DFT results

formula & symmetry & system & theory & remark & result \\
\hline
Tc & - & (0001) thin film, thickness ≈ 9 Å & DFT (PBE) & - & lattice constant a 2.750 Å; mean distance to the nearest neighbour 2.587 Å; height between the outermost atoms 6.435 Å \\
ordered Hf$_{0.25}$Zr$_{0.25}$Ti$_{0.5}$W$_2$ & P3m1, #156 & Zr$_\text{Ti}$ (q = 0) defect (next to 1 Hf, 3 Ti and 12 W), supercell size: 36 atoms & DFT (PBE) & - & density of states within about 0.4 eV of the Fermi level 0.579 states/eV per atom \\
A15 Ta$_3$Sn & - & - & DFT-LDA & doubtful: the average over energy may be far from the value at the Fermi level itself, and can even change the other way & density of states within about 0.4 eV of the Fermi level 0.917 states/eV per atom \\
tetragonal AgGaS$_2$ & - & Va$_\text{Ga}$ (q = 0) defect, pure-element reservoirs, 32-atom supercell & MACE-MPA-0 (machine-learned potential) & - & defect formation energy 4.21 eV \\
MgCdZn2O4 & Amm2 & - & DFT (PBEsol) & - & volume 13.4 Å³/atom \\
W2MoTeS3Se2 & - & sheet & revTPSS & - & hole mass (harmonic mean over directions) 0.557 m_e; energy of mixing from W2MoS4Se2 and W2MoTe4Se2 as such sheets 3.848 meV/atom \\
HgZnSSe & P3m1 & (11-20) surface, 4.0 Å film & RPBE & - & calculated smallest direct gap 2.350 eV \\
NbCrGe & P-62m & (10-10) surface, 17.4 Å film & revPBE & doubtful: it includes the strain energy of another functional's geometry & surface energy 2.27 J/m2 \\
ordered GaIn$_{0.5}$Al$_{0.5}$O$_3$ & Cm, #8 & - & DFT (PBE) & - & volume 11.8 Å³/atom \\
ordered Sn$_{0.25}$Si$_{0.25}$Ge$_{0.5}$ & Cm, #8 & - & PET-OMAD-S (machine-learned potential) & - & bulk modulus 61 GPa \\
In$_6$Al$_5$GaS$_6$Se$_6$ & P31m, #157 & - & PBE+D3(BJ) & - & volume 25.1 Å³/atom \\
diamond cubic Si & Fd-3m & (111) surface, 15.7 Å film, hydrogen-capped & rSCAN & - & electron affinity 3.82 eV \\